First-principles data

Crystal  Symmetry  Case  Method  Remark  Result
Ag₄CuAuNb₂Te₈  I-4m2, no. 119  external pressure of 1.5 GPa  revPBE0  -  calculated VBM–CBM gap 2.3 eV
C₄H₄TlI₃N₂  P-1, no. 2  +1.5% uniaxial deformation along [010], cell otherwise fixed  HSE06+D3(BJ)  doubtful  electron effective mass 1.93 m₀
Ga₄Al₃N₇  R3m, no. 160  -  HSE06  -  calculated minimum vertical band gap 3.607 eV; reciprocal of the direction-averaged inverse hole effective mass 0.724 m₀
C6H8N10O10  P-1  -0.5% biaxial strain in the (001) plane  MS0  -  calculated VBM–CBM gap 2.7 eV